Calculated properties

Q: What does r²SCAN ΔSCF on HSE06 geometries give for an O atom (bonded to 1 Si at 1.69 Å, 1 Ga at 1.87 Å and 1 In at 2.33 Å; 3.0 Å from the defect's centre; 0.1 Å into the amorphous InGaZnO4 from the interface) at an O vacancy with added S (charge 0; 1.5 Å into the amorphous InGaZnO4 from the interface) in a stack of amorphous InGaZnO4 capped with amorphous SiO2 (remark: atoms' shifts narrowly missed their lab check; one small model of the interface)?
A: The O 1s binding energy shift relative to the average inside the defect-free amorphous InGaZnO4 is 1.17 eV.

Q: What does rev-vdW-DF2 on r²SCAN+rVV10 geometries give for one carbon atom on suspended defect-free monolayer 1H-WSe2 (where the atom lands)?
A: The total spin magnetic moment is 2 μB.

Task: estimate the RPBE ΔSCF on r²SCAN+rVV10 geometries result for a surface Ta atom (bonded to 10 Ta, and to O of the adsorbate; 0.1 Å above the adsorbate-free surface's top heavy atom; one of 4 alike) beside reacted O2 (split into 2 × O (on Ta)) on bare Ta(110) (coverage 0.81 per nm²) (remark: other products may be lower).
Answer: Ta 4f7/2 core-level binding energy (CLBE, Fermi-level reference, aligned to one measured peak) 22.27 eV and Ta 4f7/2 core-level shift with respect to the substrate line 0.71 eV

Task: estimate the r²SCAN with semicore states result for an O atom (bonded to 1 In and 2 Ga at 1.82 to 2.04 Å) in indium gallium oxide (amorphous, 2 In per 1 Ga) (defect-free quenched configuration #7) (remark: such values missed their lab check; a learned potential made the glass).
Answer: C_Q(¹⁷O) 5.72 MHz

Task: estimate the r²SCAN result for an In atom (neighbours O at 2.06, 2.11, 2.12, 2.15 and 2.29 Å; nearest metal Ga at 3.03 Å) in amorphous In-Ga-Zn oxide (In:Ga:Zn = 1:3:2) (defect-free, quenched sample 6) (remark: not checked against measurements; a learned potential made the glass).
Answer: initial-state In 1s core-level shift (CLS) from the mean In binding energy in the defect-free film 0.51 eV

Task: estimate the PBEsol result for the band of the antisymmetric Hf-O stretch of O bonded to three Hf and Mo (mixed with the Hf-F stretch of F bonded to Hf and Mo; one mode per cell) at the reacting site after the step MoF6 → MoF5* + F* on clean monoclinic HfO2(-111) surface (1.3 nm² surface cell) (remark: such values missed their lab check in r2SCAN+rVV10; other bonds also changed, which the equation doesn't show; the product may have lower forms; less sure, as it couples to atoms that were held).
Answer: band position (harmonic approximation) 542 cm-1

Task: estimate the PBEsol on HSE06 geometries result for the Be-Sn pair (BeGa–SnGa) in β-gallium(III) oxide (C2/m, No. 12) (charge +1, spin 1/2, on the Ga site with 4 O at a mean 1.84 Å and the Ga site with 6 O at a mean 2.00 Å, about Cs symmetry, nucleus: Ga with 4 O at 1.83 to 1.88 Å, 3.36 Å from the atom with the most spin, mean of 2 alike) (remark: the isotropic part lacks core polarization).
Answer: gallium-69 contact hyperfine constant -11.1 MHz and axial hyperfine coupling constant b of ⁶⁹Ga (with A∥ = a + 2b) 0.28 MHz

Q: What does rev-vdW-DF2 on r²SCAN+rVV10 geometries give for one silicon atom on suspended defect-free monolayer 1H-WSe2 (where the atom lands)?
A: The total spin magnetic moment is 2 μB.

Q: What does harmonic transition-state theory on rev-vdW-DF2 give for dissociation of adsorbed Pt(PF3) into Pt* and PF3* on Pt(111) (remark: this method missed its lab check on barriers)?
A: The log10(k_1/s⁻¹), forward step, T = 200 °C is 6.7, the log10(k_1/s⁻¹), forward step, T = 300 °C is 7.7, the log10(k_1/s⁻¹), forward step, T = 400 °C is 8.4 and the common logarithm of the rate constant of the back reaction in s⁻¹ per site, at 300 °C and unit coverages is 10.0.

Task: estimate the rev-vdW-DF2 result for a bilayer of BiTeBr (Te-Bi-Br from the bottom) sliding from AbC AbC to AbC BcA stacking (stacking order: bottom → top, anions: uppercase) (remark: not checked against measurements; sensitive to the choice of valence shells).
Answer: binding energy between the layers in AbC AbC stacking 14.45 meV/Å², E_b for sliding from AbC AbC stacking 25.35 meV per unit cell, interlayer sliding barrier per area (AbC AbC start) 1.599 meV/Å², E_b for sliding from AbC BcA stacking 15.09 meV per unit cell and peak interlayer shear stress out of AbC AbC stacking 314 MPa

Q: What does RPBE give for a single copper adatom at the B-type step edge, with its triangular microfacet, on palladium (111) (remark: the same calculation in r2SCAN+rVV10 missed its lab check on metal adatoms; the slab's magnetism may be an artefact)?
A: The adatom adsorption energy at the lower step edge, referenced to the isolated atom (negative if bound) is -2.952 eV.

Task: estimate the HSE06-D3(BJ)//r²SCAN+rVV10 result for the reaction OH* + NH3 → NH2* + H2O (surface group's replacement) on hydroxylated hexagonal La2O3(0001), with 10.0 OH per nm² (1.20 nm² cell) (remark: not checked against measurements).
Answer: E_ads of the unreacted molecule (negative = bound) -0.60 eV and reaction energy for the lowest-energy site found, between separated reactants and separated products 0.82 eV

Q: What does r²SCAN+rVV10//rev-vdW-DF2 give for CH3C(CH2)NH2 on the θ-CuAl2(101) surface terminated by Al and Cu (remark: the same calculation in rev-vdW-DF2 missed its lab check on binding energies)?
A: The ΔG_ads (harmonic approximation, 200 °C, 10 Pa) is 0.07 eV, the ΔG_ads (harmonic approximation, 300 °C, 10 Pa) is 0.32 eV and the ΔG_ads (harmonic approximation, 400 °C, 10 Pa) is 0.57 eV.

Q: What does rev-vdW-DF2 give for S in a subsurface interstitial site of stepped Ru(10-15) (1.0 × 10¹⁴ S atoms/cm², most stable position down to a depth of 2.15 Å) (remark: a host atom moved far off its site; metastable, as a structure with a displaced host atom lies lower)?
A: The greatest distance moved by a host atom is 1.49 Å and the energy penalty for host lattice deformation is 3.13 eV.

Task: estimate the HSE06 on r²SCAN+rVV10 geometries result for Sr- and W-codoped o-ZrO2 (Pca2₁), Sr at 3.12% and W at 3.12% of the cation sublattice (stress-free, one Zr30SrWO64 SQS, homogeneous ferroelectric reversal, oxygen shifting across the cation planes via the Pbcm phase).
Answer: theoretical E_gap (at the transition state) 3.88 eV

Task: estimate the RPBE ΔSCF on r²SCAN+rVV10 geometries result for an N atom (bonded to Ta of the surface) of adsorbed atomic N on TaN(100) (cubic, clean, distorted) (θ = 0.65 nm⁻²) (remark: not checked against measurements; the thin slab distorts; the surface is metastable, as it has a lower form; the slab is probably too thin, so it may be 0.4 eV off; a bond of the surface opens).
Answer: XPS chemical shift of N 1s vs. N bonded to 3 H in NH3(g) (adsorbate-free surface work function added) -7.47 eV

Task: estimate the harmonic transition-state theory on rev-vdW-DF2 result for the reaction Al(C2H5)2(EtCp)* → Al(C2H5)(EtCp)* + C2H5* on Al-terminated RuAl(100) (remark: this method missed its lab check on barriers; an adsorbate's ring lies on the surface, and has nearly left its metal).
Answer: log10(k_1/s⁻¹), forward step, T = 200 °C 5.3, log10(k_1/s⁻¹), forward step, T = 300 °C 6.8 and log10(k_1/s⁻¹), forward step, T = 400 °C 7.8

Task: estimate the r²SCAN+rVV10 result for the reaction Ge-O + NH3 → Ge-NH2 + H-O of one molecule with one Ge-O bond in GeO2 glass (bond length 1.76 Å at the one typical bond chosen, Ge–O bonds of the attacked Ge 1.76, 1.76, 1.76, 1.77 Å, leaving O with 2 Ge neighbours at an angle of 126° to the bond) (remark: barely checked against measurements; a learned potential made the glass; other bonds change too; probably about 0.2 eV too low, to judge by coupled cluster on molecules; the highest of 2 saddles; includes the molecule's move from another atom, where it may react more easily; a higher saddle may lie on the way).
Answer: activation barrier ΔE‡ referenced to the molecule's most stable precursor state at the bond 1.93 eV

Task: estimate the ωB97X-D3(BJ) result for the reactant complex of the gas-phase silylation CoCl2 + Si2H6 → Co(SiH3)Cl + SiH3Cl (quartet).
Answer: Co-Cl internuclear distance for the bond broken in going from reactants to products 2.18 Å, Mayer bond order of the Co–Cl bond broken in the reaction 0.89, length of the silicon–silicon bond that breaks during the reaction 2.34 Å, Mayer bond index of the scissile Si–Si bond 0.88, Co-Si bond distance (bond that forms during the reaction) 2.75 Å and Mayer bond index of the Co-Si bond that the reaction creates 0.23

Q: What does optB88-vdW//rev-vdW-DF2 give for the loss of one H atom from adsorbed N(CH3)2 to the Co/Si-terminated CoSi2(110) surface, leaving CH3NCH2* and H* (remark: the same calculation in rev-vdW-DF2 missed its lab check)?
A: The activation energy (E_a) relative to the adsorbed reactant state is 1.27 eV.

Q: What does DD-r²SCAN give for Ti at the Ga position (TiGa) in zinc-blende gallium antimonide (F-43m, No. 216) (spin state with total moment 1 μB for defect charge 0 and 2 μB for defect charge -1) (remark: such barriers missed their lab check, and real ones can be far lower)?
A: The classical e⁻ capture barrier (CCD curve crossing, q_initial = 0) is 0.17 eV, the electron capture barrier from Marcus theory (initial charge state 0) is 0.17 eV and the Marcus activation energy for hole capture by the defect in charge state -1 is 0.90 eV.

Q: What does r²SCAN+rVV10 give for 1L-TiOCl2 in the NbOI2-type phase (relaxed from a polar initial structure) (remark: not checked against measurements; another form is lower than the polar one)?
A: The shortest Ti–O interatomic distance for Ti with 6 neighbours is 1.68 Å, the longest Ti-O distance for 6-coordinate Ti is 2.06 Å and the Ti-Cl bond length (6-coordinated Ti) is 2.42 Å.

Q: What does r²SCAN-D4/SMD//B3LYP-D4 give for the aqueous oxidation of the Si-Si bond of Si(OH)3-SiH(SiH3)2 (a cluster model of silicon) by peracetic acid (3 further explicit waters, etchant at 1 mol/L, multistep oxidation) (remark: this method missed its lab check; in ωB97M-V/SMD it lies below a neighboring minimum, so is no barrier from that side)?
A: The ΔG of TS2 vs. separated reactants (H transfer, 25 °C) is 34.5 kJ mol⁻¹.

Q: What does HSE06 on r²SCAN geometries give for sulfur-doped InSb (F-43m) with a dopant concentration of 4.5×10²⁰ atoms/cm³ (3.12% of the antimony replaced) (neutral dopant repeated periodically, cell clamped at the dopant-free r2SCAN+rVV10 lattice, SO coupling ignored) (remark: not checked against measurements; the Fermi level is uncertain; the sampled k-points may miss some valleys)?
A: The E_F − E_C is 1.115 eV.